formula  space group  system  method  result
AgCuAl2Se4  I-42m  -  AMSET without the carriers' screening of phonons (r2SCAN's bands fitted to HSE06's, with spin-orbit coupling)  POP share of the total electron scattering rate at 600 K (pure crystal) 94 %; n-type power factor anisotropy at 600 K (AMSET, best-axis peak over worst-axis value at the same doping) 1.3; peak n-type thermoelectric power factor S²σ at 600 K along the most favorable axis, from AMSET 6.0 μW/(cm K²); electron conductivity σn at 600 K (10¹⁹ electrons/cm³, AMSET) 175 S/cm; AMSET carrier mobility at an n-type doping level of 10¹⁹ cm⁻³ and T = 600 K 109 cm²/(V s)
BaCu2GeSe4  P3121  -  AMSET without the carriers' screening of phonons (r2SCAN's bands fitted to HSE06's, with spin-orbit coupling)  POP share of the total electron scattering rate at 600 K (pure crystal) 91 %; n-type power factor anisotropy at 600 K (AMSET, best-axis peak over worst-axis value at the same doping) 1.4; peak n-type thermoelectric power factor S²σ at 600 K along the most favorable axis, from AMSET 11.7 μW/(cm K²); electron conductivity σn at 600 K (10¹⁹ electrons/cm³, AMSET) 42 S/cm; AMSET carrier mobility at an n-type doping level of 10¹⁹ cm⁻³ and T = 600 K 26 cm²/(V s)
Cd3Te2S  P3m1  -  AMSET without the carriers' screening of phonons (r2SCAN's bands fitted to HSE06's, with spin-orbit coupling)  POP share of the total electron scattering rate at 600 K (pure crystal) 97 %; n-type power factor anisotropy at 600 K (AMSET, best-axis peak over worst-axis value at the same doping) 1.1; peak n-type thermoelectric power factor S²σ at 600 K along the most favorable axis, from AMSET 4.0 μW/(cm K²); electron conductivity σn at 600 K (10¹⁹ electrons/cm³, AMSET) 162 S/cm; AMSET carrier mobility at an n-type doping level of 10¹⁹ cm⁻³ and T = 600 K 101 cm²/(V s)
Au2SbAsTe2  P2_1/c  temperature: 600, bands: hse06, carriers: electrons, doping: 19  AMSET without the carriers' screening of phonons (r2SCAN's bands fitted to HSE06's, with spin-orbit coupling)  POP share of the total electron scattering rate at 600 K (pure crystal) 73 %; Fröhlich scattering rate for electrons in the pristine material at 600 K 8.1 per ps; electron conductivity σn at 600 K (10¹⁹ electrons/cm³, AMSET) 565 S/cm; S (AMSET, ne = 10¹⁹ cm⁻³, T = 600 K) -373 uV/K
Bi4Pb7Te11Se2  P-1  temperature: 600, bands: hse06, carriers: electrons, doping: 19  AMSET without the carriers' screening of phonons (r2SCAN's bands fitted to HSE06's, with spin-orbit coupling)  POP share of the total electron scattering rate at 600 K (pure crystal) 90 %; Fröhlich scattering rate for electrons in the pristine material at 600 K 92.4 per ps; S (AMSET, ne = 10¹⁹ cm⁻³, T = 600 K) -304 uV/K
Sb2Te3  Pnma  temperature: 600, bands: hse06, carriers: electrons, doping: 19  AMSET without the carriers' screening of phonons (r2SCAN's bands fitted to HSE06's, with spin-orbit coupling)  POP share of the total electron scattering rate at 600 K (pure crystal) 91 %; Fröhlich scattering rate for electrons in the pristine material at 600 K 63.9 per ps; electron conductivity σn at 600 K (10¹⁹ electrons/cm³, AMSET) 146 S/cm; S (AMSET, ne = 10¹⁹ cm⁻³, T = 600 K) -284 uV/K
Pb4SrSe5  P4/mmm  -  AMSET without the carriers' screening of phonons (r2SCAN's bands fitted to HSE06's, with spin-orbit coupling)  POP share of the total electron scattering rate at 600 K (pure crystal) 99 %; n-type power factor anisotropy at 600 K (AMSET, best-axis peak over worst-axis value at the same doping) 12.0; peak n-type thermoelectric power factor S²σ at 600 K along the most favorable axis, from AMSET 9.4 μW/(cm K²); electron conductivity σn at 600 K (10¹⁹ electrons/cm³, AMSET) 163 S/cm; AMSET carrier mobility at an n-type doping level of 10¹⁹ cm⁻³ and T = 600 K 101 cm²/(V s)
AuAlTe2  I-42d  temperature: 600, bands: hse06, carriers: electrons, doping: 19  AMSET without the carriers' screening of phonons (r2SCAN's bands fitted to HSE06's, with spin-orbit coupling)  POP share of the total electron scattering rate at 600 K (pure crystal) 94 %; Fröhlich scattering rate for electrons in the pristine material at 600 K 43.4 per ps; electron conductivity σn at 600 K (10¹⁹ electrons/cm³, AMSET) 376 S/cm; S (AMSET, ne = 10¹⁹ cm⁻³, T = 600 K) -124 uV/K
BiTe2  C2/m  temperature: 600, bands: hse06, carriers: electrons, doping: 19  AMSET without the carriers' screening of phonons (r2SCAN's bands fitted to HSE06's, with spin-orbit coupling)  POP share of the total electron scattering rate at 600 K (pure crystal) 92 %; Fröhlich scattering rate for electrons in the pristine material at 600 K 69.0 per ps; electron conductivity σn at 600 K (10¹⁹ electrons/cm³, AMSET) 188 S/cm; S (AMSET, ne = 10¹⁹ cm⁻³, T = 600 K) -209 uV/K
SnAl2In2Te4  C2  temperature: 600, bands: hse06, carriers: electrons, doping: 19  AMSET without the carriers' screening of phonons (r2SCAN's bands fitted to HSE06's, with spin-orbit coupling)  POP share of the total electron scattering rate at 600 K (pure crystal) 81 %; Fröhlich scattering rate for electrons in the pristine material at 600 K 73.9 per ps; electron conductivity σn at 600 K (10¹⁹ electrons/cm³, AMSET) 62 S/cm; S (AMSET, ne = 10¹⁹ cm⁻³, T = 600 K) -424 uV/K
BaPdS2  Cmcm  -  AMSET without the carriers' screening of phonons (r2SCAN's bands fitted to HSE06's, with spin-orbit coupling)  POP share of the total electron scattering rate at 600 K (pure crystal) 98 %; n-type power factor anisotropy at 600 K (AMSET, best-axis peak over worst-axis value at the same doping) 15.1; peak n-type thermoelectric power factor S²σ at 600 K along the most favorable axis, from AMSET 13.2 μW/(cm K²); electron conductivity σn at 600 K (10¹⁹ electrons/cm³, AMSET) 13 S/cm; AMSET carrier mobility at an n-type doping level of 10¹⁹ cm⁻³ and T = 600 K 8 cm²/(V s)
Sn2Na2Rb2Sb2BrCl  P-3m1  -  AMSET without the carriers' screening of phonons (r2SCAN's bands fitted to HSE06's, with spin-orbit coupling)  POP share of the total electron scattering rate at 600 K (pure crystal) 84 %; n-type power factor anisotropy at 600 K (AMSET, best-axis peak over worst-axis value at the same doping) 34.2; peak n-type thermoelectric power factor S²σ at 600 K along the most favorable axis, from AMSET 39.0 μW/(cm K²); electron conductivity σn at 600 K (10¹⁹ electrons/cm³, AMSET) 41 S/cm; AMSET carrier mobility at an n-type doping level of 10¹⁹ cm⁻³ and T = 600 K 26 cm²/(V s)